Mg<sub>2</sub>Zn<sub>2</sub>Se<sub>3</sub>Te in Cm by PET-OMAD-S (machine-learned potential) => formation energy per atom -0.74 eV/atom
La<sub>3</sub>Rh<sub>2</sub>In<sub>3</sub> in P-62m by WC (remark: doubtful: it includes the strain energy of another functional's geometry) => formation energy per atom -0.62 eV/atom
BaSrW<sub>2</sub>O<sub>8</sub> in I-4 by r2SCAN meta-GGA => formation energy per atom -2.87 eV/atom
SnHg4Se5 in I-4 by DFT-LDA => formation energy per atom -0.15 eV/atom